{"compound": "K2AuSb", "space_group": "Cmcm", "system": "(310) surface", "method": "r²SCAN+rVV10", "γ_surf [J m-2]": 0.37}
{"compound": "chalcopyrite CaGeN2 (301) surface", "method": "r²SCAN", "γ_surf [J m-2]": 1.66}
{"compound": "Si3TeS2", "space_group": "P3m1", "method": "rev-vdW-DF2", "density ρ [g cm⁻³]": 3.73, "energy above the convex hull of competing phases [meV/atom]": 395}
{"compound": "SrHf4N6", "space_group": "C2/m", "method": "r²SCAN", "density ρ [g cm⁻³]": 9.70, "energy above the convex hull of competing phases [meV/atom]": 31, "cohesion energy [eV/atom]": 6.88}